| Formula | Space group | Theory | Lowest zone-centre optical mode frequency calculated with r2SCAN (negative if imaginary) [cm^-1] | Maximum Γ-point phonon frequency ω_max (r²SCAN, no non-analytic term correction) [cm^-1] | Minimum r2SCAN phonon frequency at cell-doubling zone-boundary points (negative if imaginary) [cm^-1] | Wavenumber of the largest imaginary mode at the r²SCAN level (written as negative, 0 if absent) [cm^-1] | Highest lattice vibrational frequency from the r2SCAN meta-GGA [cm^-1] | ⟨ωph⟩ (r2SCAN) [cm^-1] |
|---|---|---|---|---|---|---|---|---|
| cubic LiIn5Se4S4 | F-43m, cubic | r²SCAN+rVV10, harmonic | 37 | 399 | 32 | 0 | 409 | 175 |